Crystal  Space group  System  Method  Remark  WF [eV]  experimental value
TaAsP (100) surface  C2/m, No. 12  4.0 Å film  PBE  -  5.27  -
W6C5 (110) surface  C2/m, No. 12  8.7 Å film  PBE  -  4.40  -
HfZrTaSe6  -  neutral selenium monovacancy (next to 1 Hf and 2 Zr) in a sheet, 27-atom cell  PW91  -  5.01  -
HfSnS2Se2  Pm, No. 6  2D sheet, 3 layers  LAK  doubtful  5.99  -
ZrC  -  (001)-oriented film, about 9 Å thick, with Ta for the outermost Zr  PBE  doubtful  3.96  -
Heusler Ni2MgSn (110) surface  -  12.9 Å film  r²SCAN  -  4.17  -
La2Ni2In  P4/mbm  (100) surface, 3.8 Å film  PBE  -  2.32  -
CoNiO4  P2/m  sheet, 1 layer  PBE+D3(BJ)  -  7.66  -
Ti2GeSi3  P2/c  (001) surface, 8.6 Å film  PBEsol  -  3.88  -
C49 HfSi2  Cmcm  (001) surface, 3.6 Å film  PBEsol  -  4.36  HfSi2 (Cmcm): work function 4.51 eV (298 K)
GaAl2  I4/mmm  (001) surface, 17.6 Å film  SCAN  -  4.31  -
AgF2  P21/c  sheet, 2 layers  PBE+D3(BJ)  -  7.13  -